{"formula": "TiRu", "sg": "Pm-3m", "case": "lanthanum diffusion by exchange with a vacancy, on the Ti sublattice, in a pair with one Ti vacancy", "xc": "r2SCAN", "Bader charge of La (at the transition state) [e]": 0.93, "magnetic moment of La (at the transition state) [μB]": 0, "relaxation volume (at the transition state) [Å³]": 12.3, "shortest La-Ru distance (at the transition state) [Å]": 2.71, "shortest La-Ti distance (at the transition state) [Å]": 3.16}
{"formula": "substitutional La on the Ta site in amorphous Ta50N32O18", "case": "mean across local environments, one per site", "xc": "r2SCAN", "remark": "a learned potential made the glass", "Bader charge of La [e]": 1.44, "Bader volume of La [Å³]": 16.7, "magnetic moment of La [μB]": 0, "distance from La to its nearest atom [Å]": 2.31}
{"formula": "WN", "sg": "Pm-3m", "case": "lanthanum interstitial migration", "xc": "r2SCAN", "remark": "a structure wasn't relaxed in its final electronic state", "Bader charge of La (at the transition state) [e]": 1.41, "magnetic moment of La (at the transition state) [μB]": 0, "relaxation volume (at the transition state) [Å³]": 23.3, "shortest La-N distance (at the transition state) [Å]": 2.22, "shortest La-W distance (at the transition state) [Å]": 2.85}
{"formula": "AlRu", "sg": "Pm-3m", "case": "substitutional lanthanum impurity at the ruthenium site", "xc": "r2SCAN", "Bader charge of La [e]": 0.74, "magnetic moment of La [μB]": 0, "relaxation volume [Å³]": 18.3, "shortest La-Al distance [Å]": 2.87, "shortest La-Ru distance [Å]": 2.89}
{"formula": "AlOs", "sg": "Pm-3m", "case": "lanthanum diffusion by exchange with a vacancy, initial configuration La on Os site plus V(Os), ground-state pair has La shifted to the Al site", "xc": "r2SCAN", "Bader charge of La (at the transition state) [e]": 0.83, "magnetic moment of La (at the transition state) [μB]": 0, "relaxation volume (at the transition state) [Å³]": 20.0, "shortest La-Al distance (at the transition state) [Å]": 2.81, "shortest La-Os distance (at the transition state) [Å]": 2.90}